{"formula": "intermetallic Co3Al(11-20)", "sg": "P-6m2", "case": "film 7.7 angstroms in thickness", "xc": "DFT-r2SCAN", "calculated VBM–CBM gap [eV]": 0.00}
{"formula": "C3 Ge4 Si7", "sg": "Cm", "xc": "GFN1-xTB (tight binding)", "electronic density of states near the Fermi level (within about 0.4 eV) [states/eV per atom]": 0.054}